- amorphous In-Ga oxide (In:Ga = 1:5), O atom (neighbours Ga at 1.82 Å (which has 4 O), Ga at 1.87 Å (4 O), Ga at 1.91 Å (3 O); 2.91 Å from the defect) at an O vacancy (charge +1; the missing O was bonded to 4 Ga; nearest metals Ga at 1.9 Å, Ga at 2.1 Å, Ga at 2.4 Å, Ga at 2.4 Å and Ga at 3.2 Å): HSE06 on r2SCAN geometries (remark: not checked against measurements; a learned potential made the glass; this form is never the stable one in HSE06) ¹⁷O a_iso -84.0 MHz, principal ¹⁷O hyperfine coupling constant of smallest magnitude -74.0 MHz, ¹⁷O hyperfine tensor eigenvalue of second-largest magnitude -75.0 MHz, largest-magnitude ¹⁷O A-tensor principal component -103 MHz
- rock-salt TaC (Fm-3m): hybrid DFT (HSE06) (remark: not checked against measurements) ballistic conductance per unit area across the (001) plane 0.941 ×10¹⁵ S/m², ballistic conductance per unit area across the (110) plane 1.07 ×10¹⁵ S/m², ballistic conductance per unit area across the (111) plane 1.14 ×10¹⁵ S/m², mean ballistic G/A, averaged over all planes 1.07 ×10¹⁵ S/m²
- low-density a-InGaZnO4 model with ρ = 4.75 g·cm⁻³, In atom (bonded to 5 O; 3.08 Å from the defect) at interstitial H (charge +1; as a hydroxyl; nearest metals Ga at 2.2 Å, Zn at 2.3 Å, Zn at 2.4 Å, In at 3.1 Å and Ga at 3.1 Å): DFT (r2SCAN) (remark: not checked against measurements; a learned potential made the glass; includes a lasting rearrangement of the glass; without the cell's charged background, about 0.2 eV higher per unit of positive charge; with the core hole its sign may differ) In 1s BE shift (initial state only) vs. mean In BE of the defect-free film 0.26 eV, defect-induced initial-state shift in the In 1s binding energy of the same atom 0.01 eV
- hexagonal GaN, Pb-on-Ga substitution, spin state with total moment 1 μB for defect charge 0 and 0 μB for defect charge -1: hybrid DFT (HSE06) mass-weighted atomic displacement between the relaxed 0 and -1 charge states 1.73 amu^½ Å, largest shift in atomic position between the relaxed 0 and -1 charge states 0.24 Å
- TiO2 etching in water (cluster Ti(OH)3-OTi(OH)3, Ti-O bond broken by 2 HF), 1 M pre-complexed etchant, +3 explicit H2O, new metal-ligand bond forms first: r2SCAN-D4/SMD//B3LYP-D4 (remark: this method missed its lab check; includes the metal's uptake of water; the metal may hold too few waters; forms with a further bridge, which can be much lower, were left out) ΔG of the reactant complex vs. separated reactants (25 °C) -6.6 kJ mol⁻¹, Gibbs free energy of the first transition state (Ti-F bond formation) relative to the separated reactants at 25 °C 13.8 kJ mol⁻¹, G_rel of the 1st intermediate (intact bond, new metal-bound group other than H2O, T = 25 °C, referenced to separated reactants) 3.0 kJ mol⁻¹, relative Gibbs energy of TS2 (2 H transfers, 25 °C, separated reactants = 0) 2.9 kJ mol⁻¹, Gibbs free energy of the second intermediate (bond intact, new non-water ligand on the metal) relative to the separated reactants at 25 °C -36.7 kJ mol⁻¹, Gibbs energy ΔG at 25 °C of the third TS referenced to the separated reactants (Ti–F bond formation accompanied by 2 hydrogen transfers) -11.0 kJ mol⁻¹
- GaP (gallium phosphide) (F-43m), γ-line for a rigid shift of 1/6[11-2] on the (111) plane, glide set, biaxially compressed by 2% parallel to the slip plane: DFT (r2SCAN) slip vector magnitude 2.181 Å
- gas-phase dissociative ionization e⁻ + RhMeF → RhF + CH3⁺ + 2 e⁻: PBE0-D3(BJ)//ωB97X-D3(BJ) (remark: not checked against measurements) reaction threshold energy from thermochemistry at 0 K 12.20 eV
- AlH3 on the (110) surface of tungsten: r2SCAN+rVV10//rev-vdW-DF2 (remark: the same calculation in rev-vdW-DF2 missed its lab check) Ead (negative = bound) -3.96 eV, formation energy relative to Al(s) and H2(g) -2.41 eV